Relaxed structures from a DFT study of N on Si's site at the Si core of the 90° Shockley partial in SiC (F-43m)

They can include metastable forms and reference structures, such as a clean host or a free molecule. Learned potentials proposed many of the starting structures, and made any amorphous part.

The defect in the dipole's cell (C288NSi287, charge +3), relaxed in r2SCAN:
576
Lattice="15.0888 -15.1411 0.0158 16.9147 15.1411 -0.0209 0 0 12.3218" pbc="T T T"
Si 17.461 -12.281 0.011
C 12.055 -10.419 0.013
Si 13.835 -9.783 0.011
C 8.442 -7.887 0.022
C 13.822 -7.885 0.008
Si 10.238 -7.251 0.01
Si 22.702 -4.784 0.016
Si 6.612 -4.697 0.02
Si 12.087 -4.729 0.003
C 22.755 -2.901 0.018
C 27.854 -2.921 0.004
C 6.559 -2.791 0.018
Si 2.898 -2.198 0.015
Si 8.365 -2.144 0.034
C 2.672 -0.307 0.015
Si 6.165 0.378 0.016
Si 10.912 0.465 0.018
C 27.272 2.154 0.005
Si 29.047 2.825 -0.006
C 12.829 4.738 -0.008
C 18.142 4.733 -0.005
C 23.545 4.679 0.029
Si 25.35 5.322 0.007
Si 14.612 5.369 -0.007
Si 19.946 5.355 0.002
C 14.625 7.244 -0.001
C 19.967 7.255 0.001
Si 11.1 7.845 0.012
Si 16.398 7.885 -0.004
Si 21.758 7.885 0.01
C 11.083 9.706 0.041
C 16.369 9.772 -0.006
C 21.743 9.795 0.002
Si 12.831 10.352 0.001
Si 18.136 10.409 -0.006
C 18.052 12.301 -0.013
Si 14.481 12.905 -0.019
Si 23.542 2.752 0.063
Si 24.528 -2.324 0.166
C 7.97 -0.336 0.191
C 25.061 -0.502 0.604
C 26.598 -0.497 1.314
C 13.061 -12.938 1.547
Si 14.819 -12.297 1.55
C 14.74 -10.408 1.549
C 20.029 -10.366 1.524
Si 16.502 -9.769 1.546
C 16.489 -7.883 1.544
C 21.778 -7.892 1.521
Si 12.928 -7.263 1.549
Si 23.545 -7.294 1.538
Si 18.257 -7.245 1.539
C 12.964 -5.356 1.547
C 18.289 -5.365 1.538
Si 9.372 -4.694 1.538
Si 14.77 -4.737 1.542
Si 20.065 -4.748 1.538
C 20.146 -2.866 1.532
C 9.429 -2.772 1.511
C 14.87 -2.84 1.538
Si 21.924 -2.271 1.547
Si 11.304 -2.196 1.526
Si 16.692 -2.208 1.53
C 22.166 -0.382 1.483
C 11.615 -0.298 1.529
C 16.916 -0.32 1.511
Si 13.454 0.341 1.519
Si 18.753 0.313 1.489
Si 30.191 0.31 1.509
C 3.265 2.23 1.533
C 13.605 2.216 1.522
C 18.945 2.199 1.52
C 8.413 2.325 1.523
Si 20.789 2.804 1.528
Si 4.974 2.912 1.516
Si 10.173 2.931 1.536
Si 15.408 2.853 1.525
C 15.477 4.733 1.532
C 20.839 4.708 1.54
C 26.243 4.661 1.541
C 10.204 4.771 1.528
Si 6.691 5.394 1.488
Si 11.975 5.377 1.537
Si 17.268 5.369 1.534
C 11.983 7.233 1.549
C 17.287 7.258 1.537
Si 13.746 7.872 1.542
Si 19.072 7.891 1.539
C 13.718 9.746 1.544
C 19.05 9.789 1.537
Si 15.47 10.395 1.534
Si 20.831 10.429 1.54
C 15.386 12.28 1.523
Si 17.126 12.929 1.524
C 16.921 14.822 1.515
Si 11.13 -9.812 1.555
C 11.129 -7.891 1.553
Si 7.544 -7.244 1.565
C 23.544 -5.45 1.55
C 7.555 -5.305 1.557
Si 25.295 -4.839 1.619
C 3.849 -2.81 1.563
Si 26.972 -2.332 1.552
Si 5.632 -2.145 1.572
C 5.36 -0.251 1.589
Si 3.498 0.35 1.554
Si 8.495 0.514 1.604
Si 26.271 2.721 1.552
Si 22.651 5.323 1.567
C 22.666 7.249 1.552
C 25.268 -2.998 1.711
C 24.382 2.105 1.655
Si 23.92 0.231 1.865
C 19.532 -0.334 3.049
C 29.297 -0.338 3.011
Si 21.335 0.269 3.013
Si 27.411 0.263 2.961
Si 7.541 3.008 3.041
C 7.568 4.833 3.043
C 15.723 -12.927 3.09
Si 17.462 -12.281 3.09
C 12.051 -10.425 3.092
C 17.396 -10.4 3.085
Si 13.833 -9.786 3.089
Si 19.142 -9.75 3.074
C 8.442 -7.89 3.102
C 13.822 -7.888 3.088
C 19.131 -7.883 3.076
Si 15.605 -7.258 3.084
Si 20.893 -7.268 3.067
Si 10.237 -7.25 3.095
C 15.642 -5.365 3.082
C 20.904 -5.414 3.074
C 10.261 -5.322 3.093
Si 22.671 -4.843 3.083
Si 6.659 -4.654 3.102
Si 12.081 -4.724 3.088
Si 17.429 -4.734 3.078
C 22.677 -3.019 3.082
C 27.859 -2.903 3.099
C 12.161 -2.811 3.087
C 17.527 -2.845 3.073
C 6.669 -2.667 3.105
Si 2.888 -2.198 3.093
Si 14.017 -2.209 3.078
Si 19.323 -2.222 3.07
Si 8.607 -2.148 3.075
C 2.666 -0.303 3.092
C 9.169 -0.305 3.084
C 14.249 -0.316 3.069
Si 0.843 0.325 3.074
Si 16.09 0.326 3.06
Si 10.887 0.364 3.098
C 11.008 2.236 3.061
C 16.26 2.21 3.063
C 21.649 2.156 3.092
C 27.248 2.16 3.064
C 5.815 2.364 3.074
Si 18.078 2.843 3.063
Si 29.036 2.815 3.061
Si 12.783 2.868 3.067
C 12.838 4.735 3.075
C 18.148 4.735 3.072
C 23.542 4.678 3.129
Si 25.35 5.318 3.089
Si 9.334 5.412 3.063
Si 14.616 5.369 3.073
Si 19.953 5.357 3.079
C 14.628 7.245 3.079
C 9.339 7.255 3.073
C 19.976 7.264 3.079
Si 11.109 7.853 3.094
Si 16.399 7.886 3.077
Si 21.772 7.899 3.087
C 11.096 9.699 3.124
C 16.369 9.772 3.075
C 21.771 9.829 3.081
Si 12.834 10.36 3.09
Si 18.134 10.408 3.074
C 18.047 12.299 3.067
Si 14.477 12.916 3.055
Si 6.021 0.523 3.178
Si 23.531 2.753 3.184
Si 24.36 -2.347 3.262
C 23.843 -0.513 3.728
Si 8.14 0.553 4.314
C 22.3 -0.501 4.398
C 26.742 -0.381 4.546
C 13.046 -12.94 4.624
Si 14.811 -12.301 4.629
C 14.736 -10.411 4.63
C 20.025 -10.348 4.627
Si 11.149 -9.789 4.636
Si 16.5 -9.772 4.626
C 11.139 -7.877 4.636
C 16.488 -7.886 4.624
C 21.774 -7.859 4.614
Si 12.934 -7.257 4.629
Si 23.546 -7.27 4.628
Si 7.544 -7.244 4.643
Si 18.256 -7.249 4.617
C 12.968 -5.353 4.627
C 18.286 -5.372 4.618
C 23.548 -5.423 4.637
C 7.555 -5.305 4.643
Si 20.061 -4.762 4.614
Si 9.37 -4.692 4.645
Si 14.773 -4.735 4.622
C 20.133 -2.89 4.613
C 3.837 -2.821 4.63
C 14.872 -2.838 4.619
Si 21.908 -2.327 4.605
Si 26.968 -2.271 4.629
Si 5.606 -2.155 4.637
Si 11.305 -2.195 4.649
Si 16.691 -2.207 4.614
C 16.904 -0.317 4.608
Si 13.478 0.345 4.624
Si 18.729 0.317 4.593
Si 30.167 0.309 4.572
Si 3.45 0.35 4.649
C 3.258 2.235 4.624
C 13.622 2.22 4.609
C 18.932 2.205 4.609
C 8.418 2.357 4.55
Si 20.77 2.819 4.616
Si 26.342 2.802 4.638
Si 4.961 2.935 4.616
Si 10.173 2.928 4.573
Si 15.423 2.856 4.607
C 15.484 4.736 4.613
C 20.833 4.719 4.624
C 26.279 4.707 4.625
C 10.209 4.775 4.599
Si 22.645 5.336 4.649
Si 6.682 5.438 4.587
Si 11.979 5.382 4.612
Si 17.274 5.37 4.614
C 11.987 7.238 4.631
C 17.29 7.258 4.617
C 22.664 7.257 4.633
Si 13.751 7.873 4.62
Si 19.074 7.889 4.619
C 13.723 9.743 4.624
C 19.049 9.785 4.615
Si 15.471 10.399 4.614
Si 20.827 10.423 4.618
C 15.385 12.288 4.602
Si 17.127 12.932 4.604
C 16.917 14.825 4.588
Si 25.306 -4.821 4.678
C 25.284 -2.972 4.735
C 9.42 -2.756 4.66
C 5.247 -0.273 4.687
C 11.62 -0.295 4.658
C 24.557 2.139 4.74
Si 24.992 0.257 4.951
C 7.973 -0.258 6.004
Si 21.509 0.26 6.042
Si 8.362 -2.157 6.135
Si 19.335 -2.22 6.146
C 19.618 -0.337 6.094
C 29.377 -0.34 6.128
Si 27.576 0.262 6.081
C 21.682 2.157 6.133
C 5.871 2.286 6.144
C 11.015 2.309 6.135
Si 18.075 2.846 6.149
Si 12.822 2.901 6.146
Si 7.563 2.996 6.08
C 7.568 4.826 6.117
Si 9.336 5.411 6.134
C 9.341 7.252 6.149
C 18.054 12.304 6.148
Si 14.483 12.908 6.143
C 15.718 -12.926 6.173
Si 17.455 -12.277 6.174
C 12.056 -10.418 6.176
C 17.395 -10.393 6.168
Si 13.836 -9.783 6.172
Si 19.138 -9.728 6.16
C 8.442 -7.885 6.184
C 13.824 -7.885 6.17
C 19.135 -7.861 6.16
Si 15.607 -7.256 6.165
Si 10.239 -7.249 6.179
Si 20.901 -7.236 6.156
C 15.643 -5.363 6.163
C 20.927 -5.371 6.161
C 10.268 -5.323 6.18
Si 22.703 -4.779 6.177
Si 6.613 -4.696 6.181
Si 12.089 -4.731 6.171
Si 17.432 -4.733 6.159
C 22.756 -2.897 6.179
C 27.856 -2.915 6.166
C 6.562 -2.781 6.18
C 12.182 -2.827 6.172
C 17.531 -2.843 6.154
Si 2.898 -2.193 6.178
Si 14.026 -2.212 6.164
C 2.673 -0.301 6.202
C 14.259 -0.317 6.166
Si 0.835 0.326 6.169
Si 16.085 0.326 6.151
Si 6.058 0.42 6.194
Si 11.065 0.503 6.179
C 16.261 2.211 6.151
C 27.272 2.155 6.167
Si 23.543 2.753 6.224
Si 29.048 2.825 6.157
C 18.146 4.735 6.157
C 23.546 4.68 6.19
C 12.846 4.754 6.154
Si 25.35 5.323 6.168
Si 14.626 5.379 6.155
Si 19.949 5.356 6.163
C 14.633 7.252 6.161
C 19.969 7.257 6.163
Si 11.107 7.862 6.172
Si 16.404 7.89 6.157
Si 21.76 7.887 6.17
C 11.087 9.718 6.202
C 16.372 9.776 6.155
C 21.745 9.799 6.162
Si 12.835 10.359 6.162
Si 18.139 10.412 6.154
Si 24.529 -2.322 6.327
C 25.062 -0.5 6.765
C 26.598 -0.495 7.475
Si 8.606 0.592 7.464
C 22.167 -0.381 7.644
C 8.422 2.385 7.601
C 13.061 -12.938 7.71
Si 14.819 -12.296 7.714
C 14.741 -10.407 7.712
C 20.027 -10.353 7.69
Si 11.13 -9.811 7.718
Si 16.503 -9.768 7.709
C 11.13 -7.889 7.718
C 16.491 -7.883 7.705
C 21.773 -7.865 7.692
Si 12.929 -7.263 7.712
Si 23.545 -7.282 7.703
Si 7.545 -7.241 7.725
Si 18.259 -7.244 7.702
C 12.966 -5.358 7.712
C 18.291 -5.365 7.7
C 23.545 -5.441 7.714
C 7.553 -5.297 7.719
Si 9.358 -4.664 7.706
Si 14.772 -4.739 7.705
Si 20.067 -4.747 7.702
C 20.147 -2.865 7.695
C 3.857 -2.797 7.722
C 14.872 -2.841 7.704
C 9.392 -2.686 7.682
Si 21.926 -2.27 7.709
Si 26.973 -2.329 7.713
Si 11.293 -2.191 7.692
Si 16.694 -2.209 7.694
Si 5.64 -2.14 7.743
C 11.574 -0.301 7.727
C 16.919 -0.32 7.679
Si 13.464 0.347 7.704
Si 18.756 0.313 7.653
Si 30.19 0.311 7.674
Si 3.514 0.365 7.742
C 3.267 2.238 7.697
C 13.616 2.22 7.689
C 18.947 2.2 7.684
Si 26.271 2.722 7.713
Si 20.791 2.805 7.691
Si 4.97 2.929 7.681
Si 15.418 2.856 7.691
Si 10.186 2.965 7.678
C 15.482 4.736 7.696
C 20.84 4.709 7.702
C 26.243 4.662 7.703
C 10.21 4.796 7.681
Si 22.652 5.325 7.729
Si 6.68 5.434 7.659
Si 11.983 5.39 7.696
Si 17.272 5.372 7.696
C 11.987 7.243 7.708
C 17.29 7.261 7.699
C 22.667 7.252 7.713
Si 13.75 7.877 7.702
Si 19.075 7.894 7.701
C 13.721 9.75 7.705
C 19.054 9.794 7.698
Si 15.472 10.398 7.696
Si 20.835 10.434 7.701
C 15.387 12.283 7.685
Si 17.127 12.932 7.687
C 16.92 14.823 7.684
Si 25.297 -4.834 7.781
C 5.454 -0.228 7.809
C 24.382 2.105 7.816
C 25.269 -2.994 7.873
Si 23.92 0.231 8.026
Si 27.409 0.262 9.123
Si 7.545 3.01 9.145
C 17.396 -10.399 9.249
Si 19.142 -9.747 9.243
C 13.823 -7.89 9.25
C 19.131 -7.881 9.242
Si 15.606 -7.259 9.246
Si 20.892 -7.264 9.239
C 15.644 -5.367 9.243
C 20.904 -5.412 9.242
Si 22.671 -4.842 9.248
Si 12.079 -4.719 9.249
Si 17.431 -4.735 9.24
C 22.677 -3.018 9.245
C 12.151 -2.809 9.248
C 17.529 -2.847 9.235
Si 14.011 -2.212 9.241
Si 19.324 -2.222 9.233
C 14.237 -0.319 9.244
C 19.535 -0.334 9.211
C 29.294 -0.338 9.172
C 8.888 -0.101 9.183
Si 0.85 0.326 9.239
Si 16.087 0.326 9.227
Si 21.337 0.269 9.175
C 10.997 2.243 9.195
C 16.258 2.21 9.23
C 27.247 2.16 9.226
C 5.824 2.374 9.229
Si 18.077 2.843 9.228
Si 29.036 2.814 9.223
Si 12.776 2.866 9.227
C 12.831 4.732 9.232
C 18.147 4.734 9.234
C 7.566 4.831 9.195
Si 9.329 5.408 9.221
Si 14.612 5.368 9.236
Si 19.952 5.357 9.241
C 14.626 7.243 9.24
C 9.338 7.251 9.234
C 19.976 7.264 9.241
Si 16.398 7.886 9.239
Si 21.771 7.9 9.249
C 16.369 9.772 9.236
C 21.769 9.829 9.242
Si 18.136 10.41 9.236
C 18.051 12.302 9.228
Si 14.476 12.915 9.216
C 15.727 -12.926 9.253
Si 17.466 -12.278 9.258
C 12.052 -10.426 9.253
Si 13.833 -9.787 9.251
C 8.441 -7.887 9.263
Si 10.234 -7.241 9.255
C 10.254 -5.299 9.252
Si 6.655 -4.656 9.265
C 27.858 -2.905 9.26
C 6.652 -2.683 9.268
Si 2.894 -2.194 9.257
Si 8.529 -2.074 9.26
C 2.682 -0.301 9.261
Si 10.759 0.394 9.261
C 21.65 2.156 9.253
Si 23.532 2.754 9.345
C 23.543 4.679 9.29
Si 25.351 5.32 9.25
Si 11.106 7.85 9.255
C 11.095 9.697 9.285
Si 12.833 10.358 9.251
Si 24.36 -2.347 9.425
Si 6.147 0.58 9.403
C 23.844 -0.514 9.89
N 7.947 0.747 9.936
C 22.301 -0.502 10.561
C 8.357 2.134 10.569
C 26.741 -0.384 10.707
Si 30.166 0.307 10.731
Si 10.122 2.844 10.708
C 16.913 14.822 10.744
C 13.046 -12.941 10.784
Si 14.812 -12.302 10.79
C 14.736 -10.411 10.791
C 20.028 -10.355 10.792
Si 11.149 -9.789 10.794
Si 16.5 -9.772 10.789
C 11.139 -7.876 10.791
C 16.487 -7.886 10.786
C 21.778 -7.88 10.781
Si 12.934 -7.256 10.788
Si 23.546 -7.282 10.793
Si 7.544 -7.243 10.805
Si 18.255 -7.249 10.781
C 12.968 -5.354 10.784
C 18.285 -5.373 10.781
C 23.547 -5.432 10.8
C 7.553 -5.304 10.803
Si 20.06 -4.762 10.779
Si 25.304 -4.826 10.84
Si 9.357 -4.667 10.802
Si 14.773 -4.737 10.782
C 20.133 -2.89 10.776
C 3.843 -2.817 10.793
C 14.872 -2.841 10.776
C 9.392 -2.706 10.816
Si 21.908 -2.328 10.767
Si 26.967 -2.274 10.79
Si 5.618 -2.152 10.798
Si 11.281 -2.183 10.803
Si 16.691 -2.208 10.773
C 5.332 -0.264 10.82
C 11.539 -0.287 10.798
C 16.905 -0.32 10.767
Si 3.499 0.348 10.806
Si 13.425 0.341 10.784
Si 18.729 0.317 10.754
C 3.273 2.233 10.783
C 13.599 2.215 10.77
C 18.932 2.204 10.771
Si 20.769 2.819 10.777
Si 26.341 2.802 10.798
Si 4.976 2.93 10.788
Si 15.407 2.85 10.77
C 10.17 4.715 10.752
C 15.476 4.731 10.774
C 20.832 4.719 10.785
C 26.279 4.707 10.785
Si 22.644 5.336 10.81
Si 6.69 5.408 10.753
Si 11.956 5.35 10.772
Si 17.268 5.367 10.775
C 11.973 7.214 10.79
C 17.287 7.256 10.778
C 22.664 7.257 10.794
Si 13.741 7.86 10.781
Si 19.072 7.888 10.781
C 13.718 9.733 10.784
C 19.049 9.785 10.776
Si 15.468 10.393 10.775
Si 20.828 10.425 10.781
C 15.383 12.284 10.762
Si 17.125 12.93 10.764
C 25.283 -2.977 10.897
C 24.557 2.139 10.901
Si 24.992 0.256 11.112
Si 21.509 0.26 12.202
Si 27.575 0.26 12.241
Si 7.578 2.851 12.232
C 15.72 -12.928 12.33
C 17.395 -10.396 12.328
Si 19.14 -9.733 12.322
C 19.135 -7.865 12.321
Si 15.605 -7.256 12.326
Si 20.903 -7.247 12.316
C 15.642 -5.364 12.323
C 20.927 -5.378 12.322
C 10.269 -5.329 12.325
Si 17.43 -4.733 12.319
C 12.18 -2.826 12.319
C 17.53 -2.843 12.314
Si 14.022 -2.211 12.316
Si 19.334 -2.22 12.306
C 14.253 -0.319 12.307
C 19.618 -0.337 12.254
C 29.375 -0.343 12.287
Si 0.838 0.323 12.317
Si 16.075 0.323 12.302
C 5.869 2.248 12.311
C 16.253 2.208 12.309
C 21.682 2.157 12.294
C 10.969 2.281 12.293
Si 18.07 2.844 12.309
Si 12.779 2.88 12.306
C 7.587 4.728 12.261
Si 9.331 5.369 12.295
C 9.336 7.222 12.309
